Computed values

r2SCAN run on GaN (gallium(III) nitride), Ga-site Ni, charge state -1, 2 unpaired electrons finished: distance of the nickel atom from its nominal lattice position = 0.06 Å